With DD-PBE0 on HSE06 geometries, we obtain for a defect pair of an Al dopant on a Si site and an Al dopant on a Si site in zircon-type ZrSiO4 (charge -1, spin 1/2, about Cs symmetry, nucleus: Al with 4 O at 1.70 to 1.81 Å, part of the defect, 1.81 Å from the atom with the most spin) (remark: this charge is never the stable one) a ∫(ρ↑ − ρ↓) dV over the atom's Voronoi cell of -0.005 electrons. With optB88-vdW on rev-vdW-DF2 geometries, we obtain for an ordered monolayer of the carboxylic acid C12H24O2 (R-COOH → RCOO* + H*, R = undecyl, H* on a surface anion) on adsorbate-free rutile-type SnO2(110) (4.66 molecules per nm², 2 per cell) (remark: this kind of calculation missed its lab check; sensitive to the slab's thickness; such changes were mostly too negative; not every molecule is bonded to the surface; protons moved, so the layer isn't quite the equation's product) a coating-induced vacuum level shift without band bending of -2.08 eV. With HISS, we obtain for a Ge dangling bond (backed by three Ge) near the interface of SiO2 on Ge(001) (0.7 Å into the Ge from interface 1, total charge 0, reaction: Ge• + HF → Ge-F + H) (remark: one path at one site in one model; an end point may not be fully relaxed; not checked against measurements) a reaction energy referenced to isolated reactants, with the products fully separated of 1.31 eV. With B3LYP-D4/C-PCM, we obtain for the first transition state in the aqueous cleavage of the Sn-O bond of Sn(OH)3-OGa(OH)2(H2O) (a cluster model of an oxide of In, Ga, Zn or Sn, such as IGZO or ITO) by H3PO4 (3 further explicit waters, etchant at 1 mol/L, a path on which the metal first binds the new group; at this point: Sn-O forms) an imaginary frequency (absolute value) of 56 cm⁻¹.